{"compound": "monoclinic Ag1 O8 P3", "space_group": "C2/m, No. 12", "method": "AM05", "calculated band gap [eV]": 3.14}
{"compound": "trigonal Se2 Sn1 Te2 Zr1", "space_group": "P-3m1, No. 164", "system": "-1.5% biaxial strain in the (0001) plane", "method": "DFT-LDA", "average DOS within approximately ±0.2 eV of the Fermi level [states/eV per atom]": 0.344}
{"compound": "C2H8ClNOPb", "space_group": "P-1", "method": "r2SCAN+D3(BJ)", "V/N [Å³ per atom]": 12.6}
{"compound": "tetragonal Cu2 Li1 Sc2", "space_group": "I4/mmm, No. 139", "system": "on the lattice of Sc2PtCu2", "method": "r2SCAN meta-GGA", "mean nearest-neighbor separation [Å]": 2.651, "average of the 14 shortest interatomic distances from the Li site [Å]": 3.027}